Computed values

[DFT-r2SCAN] SrIr2Si2 [I4/mmm], (001) surface: surface energy = 1.14 J/m2
[DFT-r2SCAN] (101)-oriented AcGaSi surface [Cmcm, #63]: surface energy = 0.80 J/m2